Within PET-OMAD-S (machine-learned potential), rhombohedral Al3As5Ga2 [R3m] is found to have a c44 of 32.17 GPa, a Hill-averaged Poisson ratio of 0.265, an empirically predicted hardness HV of 5.539 GPa, an isotropic aggregate VP of 5.148 km s⁻¹, a speed of sound (shear waves, polycrystal) of 2.912 km s⁻¹ and an elastic Debye temperature θD of 339.8 K. Al5GaP6 [P31m] (-0.8% biaxial strain in the (0001) plane) was studied in HSE06 hybrid DFT, where its theoretical band-gap energy equals 2.44 eV.